DFT results

| Compound | Symmetry | System | Theory | Volume [A^3/atom] |
|---|---|---|---|---|
| Ge6 Se5 Te1 | C2/m | -3% biaxial strain in the (010) plane | MACE-MPA-0 (machine-learned potential) | 22.8 |